First-principles data

Compound  Symmetry  Case  Functional  Remark  Result
potassium hexaiodotellurate (K2TeI6)  P21/c  K vacancy defect (Vac_K)  r2SCAN+rVV10 with HSE06 band edges  further charges may be stable  PL FWHM (300 K, electron capture, initial charge 0) 0.53 eV
Bi3AsS6  P21/m  (001) surface, ending in S over Bi, from the bulk band edges  HSE  -  valence band maximum below the vacuum level 5.69 eV
Tl2SiS3  P-1  Tl vacancy defect (Vac_Tl), Wyckoff position 2i (0.31, 0.26, 0.61), at the chemical potential limit that most favours the defect  r2SCAN+rVV10 with HSE06 band edges  further charges may be stable  defect formation energy at mid-gap 0.16 eV
ordered ZnTe0.125Se0.875  F-43m  N at the Te position (N_Te)  HSE  -  (-/0) charge transition level above the VBM 0.10 eV; (-/0) charge transition level below the CBM 2.02 eV